Within r2SCAN+rVV10, an isolated HfO$_{2}$(010) slab of 8 cation layers cleaved from the bulk polar orthorhombic Pmn21 phase (pristine surface, indexed using lattice parameters 3.4, 5.1 and 3.8 Å) (remark: this method missed its lab check; it may have no barrier to the lower form; only metastable) is found to have an interlayer relaxation between cation layers 1 and 2 relative to the bulk (numbered from the surface, averaged over both faces) of 1.0 %, an interlayer relaxation between cation layers 2 and 3 relative to the bulk (numbered from the surface, averaged over both faces) of 2.6 %, an interlayer relaxation between cation layers 3 and 4 relative to the bulk (numbered from the surface, averaged over both faces) of 0.2 % and an interlayer relaxation between cation layers 4 and 5 relative to the bulk (numbered from the surface, averaged over both faces) of 0.1 %.